Calculated properties

HfZr2Co9 [R-3m], (11-26) surface by DFT (r2SCAN) => surface energy σ 2.3 J/m²
BaW2O6 [C2/m], (001) surface by DFT (r2SCAN) => surface energy σ 0.8 J/m²
Tm2CdGe2 [P4/mbm], (201) surface by DFT (r2SCAN) => surface energy σ 1.2 J/m²
(0001)-oriented CuAlP₂S₆ surface [R3] by r²SCAN+rVV10 => surface energy σ 0.2 J/m²
(101̄)-oriented Au₂Ga₂Te₃Se surface [C2] by DFT (r2SCAN) => surface energy σ 0.2 J/m²
(120)-oriented β-Li₃PO₄ surface [Pmn2₁] by r²SCAN+rVV10 => surface energy σ 0.7 J/m²
(105)-oriented Nd₅AsSe₄ surface [Immm] by DFT (r2SCAN) => surface energy σ 0.6 J/m²
(041)-oriented Sc₂AlB₂ surface [Cmmm] by DFT (r2SCAN) => surface energy σ 1.8 J/m²
(011̄2)-oriented Zn₂ScSbO₆ surface [R3] by DFT (r2SCAN) (remark: may be polar) => surface energy σ 1.5 J/m²
HoPtSb [F-43m], (100) surface by r²SCAN+rVV10 => surface energy σ 1.5 J/m²
AgAl3As2Te2 [Cm], (001) surface by DFT (r2SCAN) => surface energy σ 0.4 J/m²
(001)-oriented Fe₂MnAl surface [I4/mmm] by DFT (r2SCAN) => surface energy σ 2.3 J/m²
(110)-oriented Ta₈Fe surface [I4/mmm] by DFT (r2SCAN) => surface energy σ 2.5 J/m²
tarapacaite (K₂CrO₄), (013) facet, treated as non-magnetic by DFT (r2SCAN) => surface energy σ 0.3 J/m²
(001)-oriented BaP₄Te₂ surface [Pnma] by r²SCAN+rVV10 => surface energy σ 0.5 J/m²
Sr2YNbO6 [P21/c], (11-1) surface by r²SCAN+rVV10 => surface energy σ 1.3 J/m²
(001)-oriented Y₄MgS₇ surface [Cm] by r²SCAN+rVV10 => surface energy σ 0.9 J/m²
(210)-oriented In₅Se₈ surface [F4̄3m] by DFT (r2SCAN) (remark: perhaps lowered by a distortion) => surface energy σ 0.1 J/m²
(110)-oriented Gd₃AlO₆ surface [P1̄] by DFT (r2SCAN) => surface energy σ 0.9 J/m²
(010)-oriented Ta₃VO₈ surface [Cm] by DFT (r2SCAN) => surface energy σ 1.0 J/m²
(101̄2)-oriented TiVGaN surface [P3̄m1] by DFT (r2SCAN) => surface energy σ 2.1 J/m²
(0001)-oriented HgGa₄Sb₄Te surface [R3m] by r²SCAN+rVV10 (remark: may be polar) => surface energy σ 0.5 J/m²
La12Ni6Pb [Im-3], (100) surface, no spin by DFT (r2SCAN) => surface energy σ 0.9 J/m²
(041)-oriented CaInBr₃ surface [Cmcm] by DFT (r2SCAN) => surface energy σ 0.1 J/m²
(401̄)-oriented VW₂Mo₂ surface [C2/m] by DFT (r2SCAN) => surface energy σ 3.2 J/m²
YbBr2 [Pbcn], (120) surface by DFT (r2SCAN) (remark: perhaps lowered by a distortion) => surface energy σ 0.5 J/m²
(011̄5)-oriented Mg₃CdS₄ surface [R3̄m] by DFT (r2SCAN) => surface energy σ 0.6 J/m²
(010)-oriented Sr₂CeO₄ surface [Pbam] by DFT (r2SCAN) => surface energy σ 1.0 J/m²
(101̄1)-oriented TmLu₂Fe₉ surface [R3̄m] by DFT (r2SCAN) => surface energy σ 1.9 J/m²
(010)-oriented Ca₇Sn₃O₂ surface [Cmmm] by DFT (r2SCAN) => surface energy σ 0.5 J/m²
(011̄2)-oriented Sc₃AsS₂ surface [P3̄m1] by DFT (r2SCAN) => surface energy σ 0.6 J/m²
SrMg2F6 [P-31m], (2-1-12) surface by DFT (r2SCAN) => surface energy σ 0.7 J/m²